Calculated properties

hybrid DFT (HSE06) predicts that O_i–Al_Zn in IGZO [P2/m, #10] (Ga and Zn ordered in rows, charge 0, spin 1/2, about C1 symmetry, nucleus: Ga with 5 O at 1.82 to 2.18 Å, 1.82 Å from the atom with the most spin) (remark: this charge is never the stable one; the isotropic part lacks core polarization) has a ⁶⁹Ga A-tensor eigenvalue of least magnitude of -64.9 MHz, a ⁶⁹Ga A-tensor eigenvalue of intermediate magnitude of -67.8 MHz and a largest-magnitude principal value of the ⁶⁹Ga hyperfine tensor of -69.4 MHz. PBEsol + a Boltzmann size-effect model gives θ-copper dialuminide (averaged over orientations, single crystal with fully diffuse surfaces) (remark: not checked against measurements; its bulk resistivity comes from a calculation that missed its lab check) a 295 K resistivity of a square nanowire, 5 nm × 5 nm cross-section of 20.1 μΩ·cm, a 295 K resistivity of a square nanowire, 10 nm × 10 nm cross-section of 12.6 μΩ·cm, a 295 K resistivity of a square nanowire, 20 nm × 20 nm cross-section of 8.71 μΩ·cm and a 295 K resistivity of a square nanowire, 50 nm × 50 nm cross-section of 6.40 μΩ·cm. r²SCAN+rVV10 predicts that a free-standing (001) slab of polar orthorhombic (Pca21) HfO2 with 12 cation layers (polar axis c, with 2 H2O taken up on each face and 1 × (H⁺ taken off on the positive face and H⁺ added on the negative face) per 26 Å² cell) (remark: not checked against measurements) has a ⟨d(M–OH)⟩ for μ_2-OH on the P− face of 2.18 angstrom, an average QTAIM charge of OH with 2 cation neighbors at the surface with negative polarization charge of -0.68 e, a d_avg(H2O–cation) for 1-coordinate H2O at the negative polar surface of 2.24 angstrom and a mean q_Bader of H2O bound to 1 cation (P− surface) of -0.02 e. transition-state theory on ωB97M-V//r²SCAN+rVV10 predicts that the reaction MoOF3* + H2 → MoHOF2* + HF on model SiOCH surface (methylated a-SiO2, 2.8 Si-CH3 and 1.4 OH per nm²) bearing O-MoOF3* formed from O-H* and MoOF4 with release of HF (1.45 nm² cell, gas at 10 Pa) (remark: not checked against measurements; one patch of a glass that a learned potential made; the reference surface relaxed to a lower form; the slab may have a lower form) has an Arrhenius activation energy at 250 °C, relative to the adsorbed state of 1.60 eV, a log10[k(250 °C)/s⁻¹] for the adsorbed precursor state reacting of -4.2, a log10 of the backward rate constant (s⁻¹) at 250 °C of 3.0, an E_a,des of the gaseous product at 250 °C (Arrhenius) of 0.54 eV, a log10 k_des (k_des in s⁻¹) for the gaseous product at 250 °C of 10.5 and a log10 of the reaction probability per surface collision at 250 °C of -17.8.